Within PBEsol ΔSCF on HSE06 geometries, an Al atom (bonded to 3 N at 1.88 to 1.91 Å; 1.9 Å from the defect's centre; 6.0 Å into the Al0.25Ga0.75N from the interface at the Ga face (0001) of Al0.25Ga0.75N) at an N vacancy (charge 0; spin moment 1 μB; 6.1 Å into the Al0.25Ga0.75N from the interface at the N face (000-1) of Al0.25Ga0.75N) in a stack of (0001) Al$_{0.25}$Ga$_{0.75}$N capped with Al$_{2}$O$_{3}$ (remark: atoms' shifts narrowly missed their lab check; one small model of the interface; the glass has partly ordered; the frozen core made Al's shifts 12% off in test molecules) is found to have an Al 2p initial-state shift with respect to the average binding energy in the interior of the Al$_{0.25}$Ga$_{0.75}$N without the defect of 0.66 eV.